{"compound": "3C-silicon carbide", "space_group": "F-43m", "system": "Mn_Si defect, 3C polytype, charge +1, spin 1, about Td symmetry, nucleus: Si with 4 C at 1.88 to 1.89 Å, 4.36 Å from the atom with the most spin, mean of 6 alike", "method": "DD-PBE0 on HSE06 geometries", "remark": "may be spin-contaminated; the isotropic part lacks core polarization", "²⁹Si Fermi contact term [MHz]": -0.54, "axial spin-dipolar term b of the ²⁹Si A-tensor (A∥ = a_iso + 2b) [MHz]": -0.22}
{"compound": "beta-silicon nitride", "system": "Bi_Si defect, charge 0, spin 1/2, about Cs symmetry, nucleus: Si with 4 N at 1.71 to 1.73 Å, 4.22 Å from the atom with the most spin, mean of 2 alike", "method": "PBEsol on HSE06 geometries", "remark": "this charge is never the stable one; the isotropic part lacks core polarization", "²⁹Si Fermi contact term [MHz]": -7.44, "axial spin-dipolar term b of the ²⁹Si A-tensor (A∥ = a_iso + 2b) [MHz]": -0.47}
{"compound": "diamond cubic silicon", "system": "Se_Si–Ga_Si complex, charge 0, spin 1/2, about C3v symmetry, nucleus: Si with 4 Si at 2.36 Å, 5.83 Å from the atom with the most spin, mean of 6 alike", "method": "hybrid DFT (HSE06)", "remark": "probably depends on the cell's size; the isotropic part lacks core polarization", "²⁹Si Fermi contact term [MHz]": -19.2, "axial spin-dipolar term b of the ²⁹Si A-tensor (A∥ = a_iso + 2b) [MHz]": -0.50}
{"compound": "alpha-quartz SiO2", "space_group": "P3221", "system": "Ir on Si's site, charge -1, spin 1, about C2 symmetry, nucleus: Si with 4 O at 1.60 to 1.62 Å, 3.03 Å from the atom with the most spin, mean of 2 alike", "method": "hybrid DFT (HSE06)", "remark": "the isotropic part lacks core polarization", "²⁹Si Fermi contact term [MHz]": 3.34, "axial spin-dipolar term b of the ²⁹Si A-tensor (A∥ = a_iso + 2b) [MHz]": -0.51}
{"compound": "zinc-blende SiGe", "system": "Ta_Si defect, an ordered alloy, charge -1, spin 1, about Td symmetry, nucleus: Si with 4 Ge at 2.40 Å, 6.8 Å from the atom with the most spin, mean of 12 alike", "method": "DD-PBE0 on HSE06 geometries", "remark": "the isotropic part lacks core polarization", "²⁹Si Fermi contact term [MHz]": -1.33, "axial spin-dipolar term b of the ²⁹Si A-tensor (A∥ = a_iso + 2b) [MHz]": -0.04}
{"compound": "HfSiO4", "space_group": "I41/amd", "system": "Si on Hf's site next to a vacancy of O, charge +1, spin 1/2, about Cs symmetry, nucleus: Si with 3 O at 1.62 to 1.63 Å, with the most spin", "method": "DD-PBE0 on HSE06 geometries", "remark": "this charge is never the stable one; the isotropic part lacks core polarization", "²⁹Si Fermi contact term [MHz]": -720, "axial spin-dipolar term b of the ²⁹Si A-tensor (A∥ = a_iso + 2b) [MHz]": -49.6}